DFT results

* Co1 Cu1 Rh4 Ti6 in I4/mmm, #139: LDA (VWN) (remark: doubtful: it includes the strain energy of another functional's geometry) energy of mixing ΔE$_{mix}$ (reference states: Ti$_3$CoRh$_2$ and Ti$_3$CuRh$_2$, both in space group P4/mmm) 10.02 meV per atom